First-principles data

Task: estimate the r2SCAN+rVV10 result for CrW3S8 (P-6m2).
Answer: magnitude of m_s(Cr) with SOC 1.70 Bohr magnetons

Task: estimate the r2SCAN result for FeNi4Pt7 intermetallic (P-1).
Answer: magnitude of m_s(Fe) with SOC 3.38 Bohr magnetons, magnitude of m_s(Ni) with SOC 0.93 Bohr magnetons and total spin moment (SOC included) 8.96 μB per formula unit